Compound	Symmetry	Theory	Elastic constant C44 [GPa]	Poisson's ratio (Hill average)	Longitudinal speed of sound in a polycrystal [km/s]	Transverse speed of sound in a polycrystal [km/s]	Elastic Debye temperature [K]	measured
rock-salt TiN	Fm-3m	DFT (PBE)	163.8	0.226	9.886	5.881	911.8	C44 163 GPa (cubic), Poisson's ratio 0.19 (polycrystal, 298 K), longitudinal speed of sound 9.4 km/s (Brillouin scattering), transverse speed of sound 5.72 km/s (Brillouin scattering), Debye temperature 636 K (B1, calorimetric, computed per mole of metal atoms, not per mole of all atoms, low-temperature specific heat)